Calculated properties

substitutional Co on the Mo site in freestanding 2H-MoTe2 monolayer by hybrid DFT (HSE06) (remark: such values missed their lab check) => acceptor level (0/−1) above E_v 0.93 eV, acceptor level (0/−1) below E_c 0.64 eV, vacuum-referenced (0/-1) charge transition level -4.29 eV
alpha-quartz SiO2 (space group P3221), Hg on Si's site, net spin 0 μB at charge 0 and 1 μB at charge -1, in a metastable form at charge 0 by DD-r2SCAN => acceptor level (0/−1) above E_v 3.55 eV, acceptor level (0/−1) below E_c 7.03 eV
β-molybdenum disilicide, ruthenium interstitial by HSE06 + a hydrogenic model with r2SCAN's band mass (remark: an unsure finite-size correction; a lower state may be missing; less sure for a partly filled d or f shell; this method missed its lab check) => acceptor level (0/−1) above E_v 0.00 eV, acceptor level (0/−1) below E_c 0.54 eV, double acceptor level (−1/−2) above E_v 0.00 eV, double acceptor level (−1/−2) below E_c 0.54 eV
Sn vacancy in freestanding monolayer 1T-SnS2 by r2SCAN+rVV10 (remark: such values missed their lab check) => double acceptor level (−1/−2) above E_v 2.12 eV, double acceptor level (−1/−2) below E_c -0.17 eV, vacuum-referenced (-1/-2) charge transition level -4.99 eV